Calculated properties

Formula  Theory  Remark  Binding energy (positive if they attract) (between neutral defects) [eV]
tantalum substituted on the Hf sublattice and paired with a neighbouring S vacancy in free-standing 1T-HfS$_2$ monolayer  r²SCAN+rVV10  depends on the cell's size; not checked against measurements  0.30